{"compound": "Ag2AsHSe4", "space_group": "P1", "method": "r2SCAN", "nearest neighbours (H–Se) [Å]": 1.48, "nearest neighbours (As–Se) [Å]": 2.33, "nearest neighbours (Ag–Se) [Å]": 2.60}
{"compound": "KLiHfO3", "space_group": "Cmcm", "method": "r2SCAN", "nearest neighbours (Li–O) [Å]": 1.85, "nearest neighbours (Hf–O) [Å]": 2.11, "nearest neighbours (K–O) [Å]": 2.80}
{"compound": "Mg9Pd11Ga4", "space_group": "Cmmm", "method": "r2SCAN", "nearest neighbours (Pd–Ga) [Å]": 2.54, "nearest neighbours (Mg–Pd) [Å]": 2.71, "nearest neighbours (Mg–Ga) [Å]": 2.79}
{"compound": "Ca3In8", "space_group": "C2/m", "method": "r2SCAN", "nearest neighbours (In–In) [Å]": 2.85, "nearest neighbours (Ca–In) [Å]": 3.34}
{"compound": "Tl4Cu3F10", "space_group": "I4/mmm", "method": "r2SCAN", "nearest neighbours (Cu–F) [Å]": 1.90, "nearest neighbours (Tl–F) [Å]": 2.83}
{"compound": "Mn3Sb2O4I4", "space_group": "Cmce", "method": "r2SCAN+U+rVV10", "nearest neighbours (Sb–O) [Å]": 1.95, "nearest neighbours (Mn–O) [Å]": 2.00, "nearest neighbours (Mn–I) [Å]": 2.90}
{"compound": "Ag2Sc2USe6", "space_group": "C2/m", "method": "r2SCAN+rVV10", "nearest neighbours (Ag–Se) [Å]": 2.66, "nearest neighbours (Sc–Se) [Å]": 2.71, "nearest neighbours (U–Se) [Å]": 2.85}
{"compound": "BaAgGa2Si", "space_group": "Imm2", "method": "r2SCAN", "nearest neighbours (Ga–Si) [Å]": 2.56, "nearest neighbours (Ag–Si) [Å]": 2.66, "nearest neighbours (Ba–Ga) [Å]": 3.43}
{"compound": "Fe4Co3", "space_group": "R-3m", "method": "r2SCAN", "nearest neighbours (Fe–Co) [Å]": 2.43}
{"compound": "Ba3YRu2O9", "space_group": "P-3m1", "method": "r2SCAN", "nearest neighbours (Ru–O) [Å]": 1.93, "nearest neighbours (Y–O) [Å]": 2.21, "nearest neighbours (Ba–O) [Å]": 2.86}
{"compound": "Ti4MoSe4", "space_group": "I4/m", "method": "r2SCAN", "nearest neighbours (Ti–Se) [Å]": 2.60, "nearest neighbours (Mo–Se) [Å]": 2.71}
{"compound": "PuSbSe", "space_group": "P4/nmm", "method": "r2SCAN+rVV10", "nearest neighbours (Sb–Sb) [Å]": 2.95, "nearest neighbours (Pu–Se) [Å]": 2.98}
{"compound": "CrAmI6", "space_group": "C2/m", "method": "r2SCAN+U+rVV10", "nearest neighbours (Cr–I) [Å]": 2.77, "nearest neighbours (Am–I) [Å]": 3.07}
{"compound": "Fe3B7O14", "space_group": "Cc", "method": "r2SCAN+U", "nearest neighbours (B–O) [Å]": 1.36, "nearest neighbours (Fe–O) [Å]": 1.84}
{"compound": "Sc2NiP", "space_group": "P21/m", "method": "r2SCAN", "nearest neighbours (Ni–P) [Å]": 2.32, "nearest neighbours (Sc–Ni) [Å]": 2.65}
{"compound": "SrIn2NpF8", "space_group": "Pmmm", "method": "r2SCAN+U", "nearest neighbours (Np–F) [Å]": 2.23, "nearest neighbours (Sr–F) [Å]": 2.50, "nearest neighbours (In–F) [Å]": 2.59}